First-principles data

the 180° domain wall on (10-10) in wurtzite GaN, the zigzag inversion boundary IDB*, at -3% biaxial strain across the polar axis | r2SCAN+rVV10 (remark: not checked against measurements) | domain wall energy density 404.4 mJ/m² | domain-wall migration barrier per unit area 723.7 mJ/m² | critical field for barrierless motion of the entire domain wall at 0 K 34 MV/cm | domain-to-domain polarization change, ΔP 294.6 μC cm⁻²
clean (110) surface of GaP, reaction Mg (adatom) + Ga (top layer) → Mg (top layer) + Ga (adatom) (an adatom's exchange into the top layer), 1.25 nm² slab cell | HSE06-D3(BJ)//r2SCAN+rVV10 (remark: not checked against measurements) | activation barrier 1.31 eV | ΔE‡_rev (referenced to an intermediate) 1.26 eV
titanium aluminide (P4/mmm, no. 123), C at a vacancy trap on the Ti sublattice, carbon with 2 Al and 3 Ti in its coordination shell | r2SCAN+rVV10 on rescaled r2SCAN geometries (remark: not checked against measurements; run without spin, though r2SCAN would give the crystal moments; a site further from the vacancy may bind it more) | E_b of interstitial C to the vacancy (no ZPE, E_b > 0 for attraction) -0.38 eV | C–vacancy binding energy (relative to interstitial C, positive for attraction, with r2SCAN ZPE correction) -0.37 eV
aqueous cleavage of the Si-O bond of Si(CH3)3-OSi(OH)3 (a cluster model of a silylated oxide or low-k film) by HF with H3O⁺, 3 additional explicit water molecules, 1 M preassociated etchant, direct pathway without adduct formation | PBE0-D3(BJ)/SMD//B3LYP-D4 (remark: this method missed its lab check; the change with temperature is unreliable) | common logarithm of the transition-state theory (TST) rate per bond per second with 1 molar pre-associated etchant at 80 °C -3.5
reaction Mo((CH3)3CN)2Cl2* + H* → Mo((CH3)3CN)2Cl* + HCl* on Mo(110) | rev-vdW-DF2 (remark: this method missed its lab check; probably too high; only an estimate, as no saddle converged; the top lies below the separated reactants or products) | ΔE‡ from the separately adsorbed reactants 2.31 eV
InGaZnO4 (P2/m), Hg on Ga's site, with its cations ordered, in its lowest form at each charge | HSE06 (remark: not checked against measurements) | trap level E_t − E_v (1-/0) 1.20 eV | shift per unit pressure of the (0/-1) defect level measured from the valence band edge, E_T − E_V 9 meV/GPa | pressure dependence of the (0/-1) level depth below E_C, d(E_C − E_T)/dP 14 meV/GPa
(100) face of silicon, 2×1 reconstructed and covered with one hydrogen per dimer atom, after 3.4 hydrogen atoms per square nanometer are swapped for chlorine, recoil ejection of SiCl from the surface, 10.13 eV of recoil energy imparted along the outward normal to the entire SiCl moiety, attached via 3 Si–Si bonds with its Si lying 1.96 Å beneath the topmost atom, 1.18 nm² simulation cell, 0 K, single run | r2SCAN molecular dynamics | mag. moment on the SiCl (atomic spheres, 9.46 fs) 0.00 μB | mag. moment on the SiCl (atomic spheres, 19.61 fs) 0.00 μB | mag. moment on the SiCl (atomic spheres, 32.69 fs) 0.00 μB | mag. moment on the SiCl (atomic spheres, 47.8 fs) 0.00 μB | mag. moment on the SiCl (atomic spheres, 65.4 fs) 0.00 μB | mag. moment on the SiCl (atomic spheres, 85.2 fs) 0.00 μB
bare Ge(100), with buckled dimers (p(2×2)), C atom (in CH3; bonded to 3 H, and to Ge of the surface) of reacted InMe3 (split into C2H6In (on Ge) and CH3 (on Ge)), coverage 0.78 per nm² | HSE06 ΔSCF on r2SCAN+rVV10 geometries (remark: not checked against measurements; other products may be lower) | C 1s core-level shift relative to C bonded to 3 H and In in gas-phase InMe3 -0.82 eV